{"compound": "CuPt3Y4", "space_group": "No. 25", "method": "r2SCAN", "bare conduction-electron plasma energy E_p [eV]": 4.27, "minimum Drude plasma frequency over polarization directions [eV]": 2.92, "lowest plasmon excitation energy [eV]": 12.21, "Q_LSP (−ε′/ε″) at 633 nm": 0.20, "absorptance averaged over the solar spectrum in the opaque limit [%]": 42, "T_vis of a 10 nm film [%]": 37}
{"compound": "AlInCa", "space_group": "No. 62", "method": "r2SCAN", "bare conduction-electron plasma energy E_p [eV]": 3.39, "minimum Drude plasma frequency over polarization directions [eV]": 2.60, "lowest plasmon excitation energy [eV]": 12.06, "absorptance averaged over the solar spectrum in the opaque limit [%]": 42, "T_vis of a 10 nm film [%]": 15, "spectral width of the indefinite-permittivity range [eV]": 0.00}
{"compound": "PtPd2Ge", "space_group": "No. 123", "method": "r2SCAN", "bare conduction-electron plasma energy E_p [eV]": 2.31, "minimum Drude plasma frequency over polarization directions [eV]": 2.22, "lowest plasmon excitation energy [eV]": 15.09, "absorptance averaged over the solar spectrum in the opaque limit [%]": 39, "T_vis of a 10 nm film [%]": 9, "spectral width of the indefinite-permittivity range [eV]": 0.00}
{"compound": "ordered Ba0.5Sr0.5Ge2", "space_group": "No. 71", "method": "r2SCAN", "bare conduction-electron plasma energy E_p [eV]": 4.67, "minimum Drude plasma frequency over polarization directions [eV]": 2.80, "lowest plasmon excitation energy [eV]": 11.85, "absorptance averaged over the solar spectrum in the opaque limit [%]": 48, "T_vis of a 10 nm film [%]": 43, "spectral width of the indefinite-permittivity range [eV]": 0.00}
{"compound": "bcc Nd", "space_group": "Im-3m", "method": "r2SCAN", "bare conduction-electron plasma energy E_p [eV]": 4.90, "lowest plasmon excitation energy [eV]": 8.44, "Q_LSP (−ε′/ε″) at 633 nm": 0.39, "absorptance averaged over the solar spectrum in the opaque limit [%]": 34, "T_vis of a 10 nm film [%]": 30, "average imaginary part of the interband relative permittivity (800–2500 nm)": 38}
{"compound": "Ag4GeP10", "space_group": "No. 160", "method": "r2SCAN", "bare conduction-electron plasma energy E_p [eV]": 1.48, "minimum Drude plasma frequency over polarization directions [eV]": 1.28, "lowest plasmon excitation energy [eV]": 17.53, "onset of interband transitions [eV]": 0.48, "absorptance averaged over the solar spectrum in the opaque limit [%]": 63, "T_vis of a 10 nm film [%]": 39}
{"compound": "PtNiMg2", "space_group": "No. 65", "method": "r2SCAN", "bare conduction-electron plasma energy E_p [eV]": 6.26, "minimum Drude plasma frequency over polarization directions [eV]": 5.65, "lowest plasmon excitation energy [eV]": 15.51, "Q_LSP (−ε′/ε″) at 633 nm": 0.47, "absorptance averaged over the solar spectrum in the opaque limit [%]": 32, "T_vis of a 10 nm film [%]": 26}
{"compound": "SnZnSc2", "space_group": "No. 123", "method": "r2SCAN", "bare conduction-electron plasma energy E_p [eV]": 4.06, "minimum Drude plasma frequency over polarization directions [eV]": 3.59, "lowest plasmon excitation energy [eV]": 14.04, "absorptance averaged over the solar spectrum in the opaque limit [%]": 48, "T_vis of a 10 nm film [%]": 30, "spectral width of the indefinite-permittivity range [eV]": 0.00}
{"compound": "BaRh2Zn5", "space_group": "Immm", "method": "r2SCAN", "bare conduction-electron plasma energy E_p [eV]": 4.34, "minimum Drude plasma frequency over polarization directions [eV]": 3.41, "lowest plasmon excitation energy [eV]": 10.92, "Q_LSP (−ε′/ε″) at 633 nm": 0.67, "absorptance averaged over the solar spectrum in the opaque limit [%]": 37, "T_vis of a 10 nm film [%]": 34}
{"compound": "In3Cu7La2", "space_group": "No. 10", "method": "r2SCAN", "bare conduction-electron plasma energy E_p [eV]": 4.44, "minimum Drude plasma frequency over polarization directions [eV]": 3.88, "lowest plasmon excitation energy [eV]": 12.17, "Q_LSP (−ε′/ε″) at 633 nm": 0.37, "absorptance averaged over the solar spectrum in the opaque limit [%]": 36, "T_vis of a 10 nm film [%]": 31}
{"compound": "AlCuPdNi", "space_group": "No. 119", "method": "r2SCAN", "bare conduction-electron plasma energy E_p [eV]": 6.52, "minimum Drude plasma frequency over polarization directions [eV]": 5.47, "lowest plasmon excitation energy [eV]": 16.68, "Q_LSP (−ε′/ε″) at 633 nm": 0.49, "absorptance averaged over the solar spectrum in the opaque limit [%]": 35, "T_vis of a 10 nm film [%]": 30}
{"compound": "PdRhCo2", "space_group": "No. 123", "method": "r2SCAN", "bare conduction-electron plasma energy E_p [eV]": 6.55, "minimum Drude plasma frequency over polarization directions [eV]": 6.04, "Q_LSP (−ε′/ε″) at 633 nm": 0.48, "absorptance averaged over the solar spectrum in the opaque limit [%]": 29, "T_vis of a 10 nm film [%]": 16, "spectral width of the indefinite-permittivity range [eV]": 0.00}
{"compound": "Au4Mg2Sr", "space_group": "No. 139", "method": "r2SCAN", "bare conduction-electron plasma energy E_p [eV]": 5.34, "minimum Drude plasma frequency over polarization directions [eV]": 5.25, "lowest plasmon excitation energy [eV]": 8.24, "Q_LSP (−ε′/ε″) at 633 nm": 0.38, "absorptance averaged over the solar spectrum in the opaque limit [%]": 35, "T_vis of a 10 nm film [%]": 22}
{"compound": "Pd2MoSi3", "space_group": "No. 26", "method": "r2SCAN", "bare conduction-electron plasma energy E_p [eV]": 3.43, "minimum Drude plasma frequency over polarization directions [eV]": 2.17, "lowest plasmon excitation energy [eV]": 19.91, "absorptance averaged over the solar spectrum in the opaque limit [%]": 53, "T_vis of a 10 nm film [%]": 25, "spectral width of the indefinite-permittivity range [eV]": 0.00}
{"compound": "Mo6V3Nb2", "space_group": "No. 12", "method": "r2SCAN", "bare conduction-electron plasma energy E_p [eV]": 6.05, "minimum Drude plasma frequency over polarization directions [eV]": 5.23, "lowest plasmon excitation energy [eV]": 11.06, "Q_LSP (−ε′/ε″) at 633 nm": 0.12, "absorptance averaged over the solar spectrum in the opaque limit [%]": 32, "T_vis of a 10 nm film [%]": 15}
{"compound": "WV2CsO8", "space_group": "No. 164", "method": "r2SCAN+U", "bare conduction-electron plasma energy E_p [eV]": 1.49, "minimum Drude plasma frequency over polarization directions [eV]": 0.14, "lowest plasmon excitation energy [eV]": 1.03, "width of the transparent window on the high-energy side of the plasmon [eV]": 0.00, "absorptance averaged over the solar spectrum in the opaque limit [%]": 83, "T_vis of a 10 nm film [%]": 96}
{"compound": "Rh4ScLa2P3", "space_group": "No. 115", "method": "r2SCAN", "bare conduction-electron plasma energy E_p [eV]": 2.12, "minimum Drude plasma frequency over polarization directions [eV]": 1.66, "lowest plasmon excitation energy [eV]": 15.44, "absorptance averaged over the solar spectrum in the opaque limit [%]": 52, "T_vis of a 10 nm film [%]": 28, "spectral width of the indefinite-permittivity range [eV]": 0.00}
{"compound": "Sr2Au3ZnSb4", "space_group": "P-4m2", "method": "r2SCAN+rVV10", "bare conduction-electron plasma energy E_p [eV]": 4.34, "minimum Drude plasma frequency over polarization directions [eV]": 1.23, "lowest plasmon excitation energy [eV]": 12.14, "absorptance averaged over the solar spectrum in the opaque limit [%]": 47, "T_vis of a 10 nm film [%]": 24, "spectral width of the indefinite-permittivity range [eV]": 0.22}
{"compound": "GaPdNiBa", "space_group": "No. 160", "method": "r2SCAN", "bare conduction-electron plasma energy E_p [eV]": 4.26, "minimum Drude plasma frequency over polarization directions [eV]": 1.94, "lowest plasmon excitation energy [eV]": 9.79, "Q_LSP (−ε′/ε″) at 633 nm": 0.34, "absorptance averaged over the solar spectrum in the opaque limit [%]": 41, "T_vis of a 10 nm film [%]": 38}
{"compound": "PtCo3Sc2", "space_group": "No. 194", "method": "r2SCAN", "bare conduction-electron plasma energy E_p [eV]": 3.28, "minimum Drude plasma frequency over polarization directions [eV]": 3.12, "lowest plasmon excitation energy [eV]": 9.32, "Q_LSP (−ε′/ε″) at 633 nm": 0.13, "absorptance averaged over the solar spectrum in the opaque limit [%]": 40, "T_vis of a 10 nm film [%]": 21}
{"compound": "Co2MnLa", "space_group": "No. 166", "method": "r2SCAN", "bare conduction-electron plasma energy E_p [eV]": 2.91, "minimum Drude plasma frequency over polarization directions [eV]": 1.45, "lowest plasmon excitation energy [eV]": 9.02, "Q_LSP (−ε′/ε″) at 633 nm": 0.17, "absorptance averaged over the solar spectrum in the opaque limit [%]": 42, "T_vis of a 10 nm film [%]": 27}
{"compound": "Pt3Er", "space_group": "No. 221", "method": "r2SCAN", "bare conduction-electron plasma energy E_p [eV]": 5.08, "lowest plasmon excitation energy [eV]": 10.33, "absorptance averaged over the solar spectrum in the opaque limit [%]": 45, "T_vis of a 10 nm film [%]": 14, "average imaginary part of the interband relative permittivity (800–2500 nm)": 17}
{"compound": "Ir2RuCa4", "space_group": "No. 12", "method": "r2SCAN", "bare conduction-electron plasma energy E_p [eV]": 3.80, "minimum Drude plasma frequency over polarization directions [eV]": 1.74, "lowest plasmon excitation energy [eV]": 9.55, "absorptance averaged over the solar spectrum in the opaque limit [%]": 54, "T_vis of a 10 nm film [%]": 30, "spectral width of the indefinite-permittivity range [eV]": 0.35}
{"compound": "Ga3Ca2Sr", "space_group": "No. 65", "method": "r2SCAN", "bare conduction-electron plasma energy E_p [eV]": 5.93, "minimum Drude plasma frequency over polarization directions [eV]": 5.69, "lowest plasmon excitation energy [eV]": 11.16, "Q_LSP (−ε′/ε″) at 633 nm": 1.0, "absorptance averaged over the solar spectrum in the opaque limit [%]": 31, "T_vis of a 10 nm film [%]": 41}